Q: What does HSE06+D3(BJ)//r²SCAN+rVV10 give for a lone Ir adatom on Cl/Si(111) with every first-layer Si atom bearing one Cl (remark: the same calculation in r2SCAN+rVV10 missed its lab check on metal adatoms; it lies within the top layers, so is no ordinary adatom; may depend on the cell and k-mesh)?
A: The adsorption energy from the free atom (negative if bound) is -5.409 eV.

Task: estimate the PBEsol result for Cr_{i} diffusion in CuAu-I ordered As2GaIn [P-4m2, tetragonal] (an ordered alloy, path: the lowest for long-range travel within one plane, charge +1) (remark: a rival form or path lies close; not checked against measurements).
Answer: migration volume (positive if pressure raises the barrier) 5.3 Å³, slope of the migration barrier with tensile biaxial strain in the (001) plane -25 meV/%, slope of the migration barrier with tensile strain under uniaxial stress along [100] of the tetragonal cell (minimum over orientations) -21 meV/% and slope of the migration barrier with tensile strain under uniaxial stress along [100] of the tetragonal cell (maximum over orientations) -2 meV/%